Calculated properties

a 3-atom Ir cluster on the bare RuO2(110) surface (unreacted with the surface) was studied in r2SCAN+rVV10 (remark: this method missed its lab check; the slab's magnetism may be an artefact), where its energy of the heaped or upright form less the flat-lying form equals 0.58 eV.
cubic zirconium mononitride [Fm-3m] (in shear on (111) along [11-2], other stresses relaxed) was studied in RPBE, where its true stress in shear at 1.4% strain equals 2.19 GPa, its true stress in shear at 3.5% strain equals 5.56 GPa, its true stress in shear at 7% strain equals 11.2 GPa, its true stress in shear at 10.5% strain equals 16.5 GPa, its true stress in shear at 14% strain equals 21.3 GPa and its true stress in shear at 17.5% strain equals 25.3 GPa.